{"formula": "a-SiO2 (4.1 OH/nm²)", "case": "dicarbonyl(methylcyclopentadienyl)(nitrosyl)molybdenum adsorbed on a full inhibitor layer of bis(dimethylamino)dimethylsilane (bound by SiMe2(NMe2)2 + H* → SiC4H12N* + C2H7N; 2.1 per nm²), less one molecule per cell,, 1.45 nm² of surface per supercell", "xc": "transition-state theory on optB88-vdW//r²SCAN+rVV10", "remark": "not checked against measurements; one patch of a glass that a learned potential made; the reference layer relaxed to a lower form; the slab has a lower form; with estimated vibrations", "Ea(molecular desorption, 250 °C) in the Arrhenius rate law [eV]": 0.90, "log10[k_des,mol (s⁻¹)] at 150 °C": 7.1, "log10[k_des,mol (s⁻¹)] at 250 °C": 9.2, "log10[k_des,mol (s⁻¹)] at 350 °C": 10.6}
{"formula": "clean Ru(0001)", "case": "dimethylbis(methylcyclopentadienyl)hafnium adsorbed, 1.57 nm² of surface per supercell", "xc": "r²SCAN+rVV10", "remark": "the adsorbed molecule has a nearly broken bond", "shift in the slab cell's dipole moment caused by adsorption (positive end towards vacuum counted as positive) [e Å]": 1.24, "change in work function upon adsorption [eV]": -1.46, "ZPE correction to the adsorption energy [eV]": -0.24, "harmonic-limit adsorption entropy at 250 °C, 1 bar [J/(mol K)]": -227}
{"formula": "a-HfO2 (6.7 OH/nm²)", "case": "reaction [C4H9S]* + GaMe3 → Me* + [C4H9S]GaMe2 (GaMe3 = trimethylgallium) at a full inhibitor layer of butanethiol (bound by BuSH + OH* → C4H9S* + H2O; 3.3 per nm²), cell footprint 1.19 nm², gas pressure set to 10 Pa", "xc": "transition-state theory on ωB97M-V//r²SCAN+rVV10", "remark": "not checked against measurements; from a constrained structure, not a true saddle; one patch of a glass that a learned potential made; the products lie above the transition state; with estimated vibrations", "log10 of the first-order rate constant for reaction of the adsorbed species, in s⁻¹, at 250 °C": 2.1}
{"formula": "TiN(100) (clean surface)", "case": "reaction Mo(cht)(CO)3 → C10H7MoO3* + H* (by C-H scission, on the surface's metal atoms; Mo(cht)(CO)3 = tricarbonyl(cycloheptatriene)molybdenum) at a full inhibitor layer of aniline (bound by aniline → C6H6N* + ½ H2; 4.5 per nm²), cell footprint 1.78 nm², gas pressure set to 10 Pa", "xc": "transition-state theory on r²SCAN+rVV10", "remark": "not checked against measurements; from a constrained structure, not a true saddle; other bonds change too; the final products' energy is unknown; with estimated vibrations", "log₁₀ of the net reaction rate per surface site (s⁻¹) at 150 °C, side reactions ignored": -50.0, "log₁₀ of the net reaction rate per surface site (s⁻¹) at 250 °C, side reactions ignored": -41.1, "log₁₀ of the net reaction rate per surface site (s⁻¹) at 350 °C, side reactions ignored": -35.0}
{"formula": "clean W(110)", "case": "(tert-butylimido)tris(dimethylamido)tantalum adsorbed on a full inhibitor layer of aniline (bound by aniline → C6H6N* + ½ H2; 2.7 per nm²), less one molecule per cell,, 1.48 nm² of surface per supercell", "xc": "transition-state theory on r²SCAN+rVV10", "remark": "not checked against measurements; its electronic state is in doubt; with estimated vibrations", "Ea(molecular desorption, 250 °C) in the Arrhenius rate law [eV]": 1.09, "log10(A_des / s⁻¹) for molecular desorption at 250 °C": 19.8, "log10[k_des,mol (s⁻¹)] at 150 °C": 6.8, "log10[k_des,mol (s⁻¹)] at 250 °C": 9.3, "log10[k_des,mol (s⁻¹)] at 350 °C": 10.9}
{"formula": "clean Cu(111)", "case": "reaction Ru(EtCp)2 → Ru(EtCp)* + EtCp* (Ru(EtCp)2 = bis(ethylcyclopentadienyl)ruthenium) at a full inhibitor layer of butyltrihydroxysilane (bound by Si(nBu)(OH)3 → SiC4H11O3* + ½ H2; 5.4 per nm²), cell footprint 1.48 nm², gas pressure set to 10 Pa", "xc": "transition-state theory on r²SCAN+rVV10", "remark": "not checked against measurements; a surface atom is drawn up, over an unknown barrier; from a constrained structure, not a true saddle; the final products' energy is unknown; the reference layer relaxed to a lower form; with estimated vibrations", "log₁₀ of the net reaction rate per surface site (s⁻¹) at 150 °C, side reactions ignored": -50.4, "log₁₀ of the net reaction rate per surface site (s⁻¹) at 250 °C, side reactions ignored": -40.9, "log₁₀ of the net reaction rate per surface site (s⁻¹) at 350 °C, side reactions ignored": -34.4}